aqueous oxidation of the Si-As bond of SiH2(OH)-AsH2 (a cluster model of arsenic-doped silicon) by H2O2 with HCl, 3 further explicit waters, etchant at 1 mol/L, its parts already together, multistep oxidation / r²SCAN-D4/SMD//B3LYP-D4 (remark: this method missed its lab check) / Gibbs free energy barrier at 25 °C (largest rise from the reactants or any preceding minimum): 52.6 kJ/mol / log10 of the per-bond transition state theory rate in s⁻¹ at 25 °C with 1 M preformed etchant complex: 3.6
aluminium nitride, cadmium substitutional on aluminum, charge +1, spin 1, about C1 symmetry, nucleus: Cd with 4 N at 2.08 to 2.23 Å, part of the defect, 2.2 Å from the atom with the most spin / PBEsol on HSE06 geometries / ∫(ρ↑ − ρ↓) dV over the atom's Voronoi cell: 0.118 electrons
zinc-blende CdTe [F-43m], Ag on Cd's site, net spin 1 μB at charge 0 and 0 μB at charge -1 / HISS (remark: such values missed their lab check) / vertical photoluminescence energy for electron capture at charge 0: 1.57 eV / Franck-Condon photoionization energy for hole release from charge 0: 0.27 eV
aluminum trifluoride, primary F recoil, α-AlF3 structure, bonded to 2 Al, 176-atom cell at 0 K, kicked about 3° off [-1010], 78° from pointing at a bonded neighbour, on a line that passes 0.2 Å from the F atom 3.4 Å ahead, one trajectory after a recoil of 20.6 eV / r²SCAN molecular dynamics / recoil atom kinetic energy after 340.92 fs: 0.13 eV
thermal Ir ALD on Ir(100) using (MeCp)Ir(COD) followed by H$_{2}$, doses: 10 Pa for 2 s then 100 Pa for 10 s, with 5 s purges, cod: 1,5-cyclooctadiene / a mean-field microkinetic model on optB88-vdW//rev-vdW-DF2 (worse than guessing on published processes) (remark: this model missed its lab check; the model has no sink for the precursor's carbon, so any that stays limits growth; no growth of Ir, with solid C favoured; that may be false, as this functional puts deposition too far uphill) / net growth per cycle (GPC) of Ir at 100 °C: 0.00 atoms/nm² / net growth per cycle (GPC) of Ir at 200 °C: 0.00 atoms/nm²
polar Pca2₁ phase of HfO$_{2}$ with 6.25 cat.% Gd and compensating vacancies on 1.56% of O sites, (001) film at -3% biaxial strain, one quasi-random Hf30Gd2O63 cell, uniform polarization reversal with the polar and spacer layers swapping roles / HSE06 on r²SCAN+rVV10 geometries (remark: not checked against measurements) / polarization switching barrier: 65.8 meV per formula unit
amorphous In-Ga-Zn-O (In:Ga:Zn = 1:2:1), O atom (bonded to 3 In and 1 Ga; 3.51 Å from the defect) at interstitial H (charge -1; as a hydroxyl; nearest metals Zn at 2.5 Å, Ga at 2.5 Å, Ga at 2.6 Å, Zn at 2.9 Å and Ga at 3.1 Å) / HSE06 on r²SCAN geometries (remark: such values missed their lab check; a learned potential made the glass; it may ionize in a larger cell; metals trap two of the electrons, and in HSE06 such forms are almost never as stable as charge +1; includes a lasting rearrangement of the glass) / ¹⁷O NMR quadrupolar coupling parameter C_Q: 3.42 MHz
amorphous indium-zinc oxide (1:3 In:Zn), Zn atom (bonded to 4 O; to 5 O without the defect; 2.65 Å from the defect) at interstitial H (charge -1; as a hydroxyl; nearest metals Zn at 2.5 Å, Zn at 2.6 Å, Zn at 2.7 Å, Zn at 2.7 Å and Zn at 2.8 Å) / HSE06 on r²SCAN geometries (remark: such values missed their lab check; a learned potential made the glass; it may ionize in a larger cell; metals trap two of the electrons, and in HSE06 such forms are almost never as stable as charge +1; includes a lasting rearrangement of the glass) / zinc-67 quadrupolar coupling C_Q: 19.7 MHz
HfO$_{2}$($\bar{1}$11) (monoclinic, hydroxylated, 2.3 terminal OH + 2.3 bridging OH + 2.3 H$_{2}$O per nm²), surface Hf atom (bonded to 6 O, and to N of the adsorbate; 1.9 Å below the adsorbate-free surface's top heavy atom) beside the adsorbed product of the step O-H* + Sn(NMe2)4 → O-Sn(NMe2)3* + HNMe2, coverage 0.76 per nm² / PBEsol ΔSCF on r²SCAN+rVV10 geometries (remark: its lab check passed, but had no case like this; its calibration, in a metal, may not carry over; the product may have lower forms; less sure for a transition metal in a compound) / E$_{B}$(Hf 4f7/2) (adsorbate-free surface E$_{vac}$ = 0, calibrated to one experimental line): 20.59 eV
As$_{2}$Se$_{3}$ with an amorphous structure, one N2 molecule, at one cell's bottleneck, centred 2.44 Å from the nearest atom of the undisturbed glass, closest contact N to Se 2.86 Å / r²SCAN+rVV10 (remark: a learned potential made the glass; the top is approximate, as no saddle converged) / length of the activated jump: 2.2 Å / maximum net host-atom displacement Δr$_{max}$ for the jump: 0.7 Å / migration energy E$_{m}$ for that individual jump from its shallower side, computed with coarser settings: 0.03 eV / E$_{m}$ of that single hop from its lower-energy site (coarser settings): 0.15 eV
reaction CuCl* + Al* → AlCl* + Cu* on Al/Cu-terminated θ-CuAl2(101) / optB88-vdW//rev-vdW-DF2 (remark: this method puts whole depositions too far uphill) / energy change of the surface reaction, each species adsorbed on its own: -0.18 eV
W(110)/a-Al$_{2}$O$_{3}$/W(110) stack with 6.2 extra O atoms per nm², added F atom (bonded to 1 Al at 1.81 Å and 1 W at 2.06 Å with an angle of 126°; 1.8 Å into the amorphous Al2O3 from the electrode's outer plane) at F on O's site (1.8 Å into the amorphous Al2O3 from the electrode's outer plane) in a stack / LAK ΔSCF on r²SCAN geometries (remark: atoms' shifts narrowly missed their lab check; one small model of the interface; the stack has a lower, rebuilt form; includes a wider rearrangement of the stack; atoms move off their sites; the oxide's binding energies are probably too high) / F 1s XPS peak position in binding energy (E$_{F}$ = 0, calibrated to one measured peak): 685.68 eV
homogeneous gas reaction in which RuH$_{2}$(PF$_{3}$)$_{3}$ oxidatively adds SiH$_{2}$Cl$_{2}$ to afford RuH$_{2}$(SiH$_{2}$Cl)Cl(PF$_{3}$)$_{3}$ / PBE0-D3(BJ)//ωB97X-D3(BJ) (remark: the same calculation in ωB97M-V missed its lab check on transition metals' reaction enthalpies; an atom bridges the metal and another atom in the product) / Δ$_{r}$H(298 K): -77.3 kJ/mol
Si2CN4 [Aea2], Ag on Si's site / r²SCAN with HSE06 band edges (remark: less sure for a partly filled d or f shell; the host's gap may be too narrow) / (+/2+) double donor level above the valence band: 0.87 eV / (+/2+) double donor level below the conduction band: 4.90 eV / (-/+) transition level above the valence band: 1.61 eV / (-/+) transition level below the conduction band: 4.17 eV / (2-/-) double acceptor level above the valence band: 2.45 eV / (2-/-) double acceptor level below the conduction band: 3.32 eV
Si(100)-(2×1), with one OH and one H on each dimer, and every OH on the same side of the row, surface Si atom (bonded to H and 3 Si; 2.9 Å below the adsorbate-free surface's top heavy atom) beside reacted HI (split into I (on Si) and H (on Si)), coverage 0.85 per nm² / r²SCAN+rVV10 (remark: the surface is metastable, as it has a lower form; other products may be lower) / Si–H bond length: 1.49 Å / min. Si-Si bond distance: 2.33 Å / longest Si-Si bond distance: 2.36 Å
gaseous Sn(iPr-amd), name: (N,N'-diisopropylacetamidinato)tin / ωB97M-V//ωB97X-D3(BJ) (remark: not checked against measurements) / EA (adiabatic): 0.13 eV
bare α-Al$_{2}$O$_{3}$ (0001) substrate, surface O atom (bonded to 5 Al; 2.1 Å below the adsorbate-free surface's top heavy atom; one of 3 alike) beside reacted SiMe2Cl2 (split into C2H6ClSi (on O) and Cl (on Al)), coverage 0.73 per nm² / r²SCAN on r²SCAN+rVV10 geometries (remark: other products may be lower) / Bader charge on O in the ground state: -1.70 e / QTAIM charge of O in the presence of the core hole, including the hole's charge: -0.99 e / difference between the highest and lowest initial-state O 1s shifts of like atoms: 0.28 eV
clean Ge(001)-2×1, band of the symmetric B-H stretch of BH2 bonded to two Ge (one mode per cell) at the reacting site after the step BH3(g) → BH2* + H* (at the two atoms of one dimer (bare Ge and bare Ge)), 2.6 nm² cell / GGA-PBEsol (remark: not checked against measurements; other bonds also changed, which the equation doesn't show; the product may have lower forms) / I$_{IR}$ per cell (E ⊥ surface): 12 km/mol
amorphous indium-gallium oxide (1:2 In:Ga), O atom (bonded to 1 In and 2 Ga; 3.86 Å from the defect) at interstitial H (charge +1; as a hydroxyl; nearest metals Ga at 2.5 Å, In at 2.9 Å, In at 2.9 Å, Ga at 3.0 Å and Ga at 3.2 Å) / r2SCAN meta-GGA (remark: not checked against measurements; a learned potential made the glass; the structure isn't a minimum in HSE06; without the cell's charged background, about 0.2 eV higher per unit of positive charge; with the core hole its sign may differ) / O 1s binding energy shift without final-state effects, relative to the O average in the defect-free film: 0.60 eV / change in the atom's initial-state O 1s binding energy on introducing the defect: 0.03 eV
atomic F on the stepped Rh(211) surface, 1.4 F atoms/nm², most stable site / rev-vdW-DF2 / vertical position of F above the clean surface's outermost atoms: 1.60 Å / shortest F–Rh distance: 2.10 Å / Bader effective charge of F: -0.60 e
Ta4N5 [I4/m], Ru migration by the interstitial mechanism / r2SCAN meta-GGA / Q$_{B}$(Ru, TS) from Bader charge analysis: 0.15 e / magnetic moment of Ru at the transition state: 0 μB / relaxation volume at the saddle point: 17.0 Å^3 / shortest Ru–N separation in the transition-state geometry: 1.92 Å
amorphous In-Ga-Zn-O (In:Ga:Zn = 1:4:1), O atom (bonded to 1 In and 2 Ga at 1.85 to 2.19 Å), defect-free, quenched sample 6 / LAK on r²SCAN geometries (remark: such values missed their lab check; a learned potential made the glass) / ¹⁷O NMR quadrupolar coupling parameter C_Q: 4.78 MHz
Cl$_{2}$/GaAs(110) adsorption system with a bare substrate, coverage 0.74 per nm², reacted: split into Cl (on As) and Cl (on Ga), 1 Cl-Cl bond opened / HSE06-D3//r²SCAN+rVV10 (remark: the same calculation in r2SCAN+rVV10 missed its lab check; other products may be lower) / energy change on reactive adsorption of the gas-phase molecule (negative if exothermic): -3.43 eV
acetylacetone (enol) adsorbed on fluorinated MgO(111), with 13.1 bridging F per nm², coverage 1.09 per nm², intact / HSE06-D3//r²SCAN+rVV10 (remark: not checked against measurements) / E$_{ad}$ (negative values indicate attraction to the surface): -0.62 eV